According to MS-PBEl, a thin film exposing the (001) face of Ni₂Co₆Fe (about 10 Å thick (on the ordered crystal's own axes), with Pt for the outermost Co) has a work function of 5.06 eV.
At the r²SCAN+SOC level, the (001) surface of Y5Bi4S [I4/m] (12.3 Å film) shows a work function of 3.47 eV.
According to r2SCAN, the (110) surface of FeCoNi [P4/mmm] (3.5 Å film) has a work function of 4.68 eV.
At the optB86b-vdW level, an AgAu₂(001) slab [I4/mmm, No. 139] (18.4 Å film) shows a work function of 5.18 eV.
At the sX-LDA level, the (001) surface of ZrB12 [Fm-3m] (11.0 Å film) shows a work function of 5.40 eV.
At the HSE06 level, a Ga₂Cu₃Au₆(100) slab [P1̄, No. 2] (13.7 Å film) (remark: doubtful: the cells may differ in a second way, such as a distortion that only some of them made, so their differences needn't come from the stated change) shows a work function of 4.62 eV.
At the PBEsol level, a GaRhV₂(100) slab [I4/mmm, No. 139] (10.3 Å film) shows a work function of 4.69 eV.
At the TM level, a thin film exposing the (100) face of Zn₂Pd₂Zr (about 11 Å thick (on the ordered crystal's own axes)) shows a work function of 4.54 eV.